L10 CoNi, started as Cmmm
functional: PET-OMat-S (machine-learned potential)
ΔE$_f$: 0.00 eV per atom